First-principles data

We ran r2SCAN on a (310)-oriented surface of tetragonal Sc5GeTe4 (I4/m, tetragonal) and found that its electron work function is 3.5 eV.
When monoclinic HgGa4Sb4Te (Cm, monoclinic) is calculated with r2SCAN+rVV10, the crystal density is 6.14 g/cm^3, the signed distance to the hull of all other phases (positive above) is 15 meV atom⁻¹ and the atomisation energy per atom is 2.85 eV per atom.